DFT results

According to r²SCAN+rVV10, Au adatom on freestanding 1H-MoS2 (monolayer) with one Mo atom substituted by Re (activated state for permeation through the membrane) has an absolute out-of-plane displacement from the sheet mid-plane of 0.00 angstrom, a Bader charge of Au of -0.15 e, a μ_Au (Hirshfeld) of 0.00 μ_B, a M_tot of 0 μ_B, a shortest Au–S distance d_min of 2.36 angstrom and a shortest Au–Re distance d_min of 2.47 angstrom.

At the HSE06 level, a vacancy of Ti in tetragonal SrTiO3 (I4/mcm) (charge -1, spin 1/2, about C1 symmetry, nucleus: Sr with 12 O at 2.50 to 2.94 Å, 2.5 Å from the atom with the most spin) (remark: this charge is never the stable one; the state is in doubt; some of the distortion may be the host's own; the isotropic part lacks core polarization) shows a strontium-87 Fermi-contact hyperfine coupling of 1.01 MHz and a b(⁸⁷Sr) (hyperfine convention A∥ = a + 2b) of -0.39 MHz.

According to rev-vdW-DF2, dissociation of adsorbed SiClI3 into SiClI2* and I* on Si-terminated t-MoSi2(112) (tetragonal) (remark: this method missed its lab check; an adsorbate has partly split; the saddle is mainly another motion than the bond's breaking; further bonds break past the saddle) has an activation energy from the adsorbed reactant of 0.09 eV.

At the r²SCAN-D4//PBE0-D3(BJ) level, the gas-phase reaction WOBr4 + SiH4 → W(O)HBr3 + SiH3Br (remark: not checked against measurements) shows a 298 K reaction enthalpy of -6.3 kJ mol⁻¹.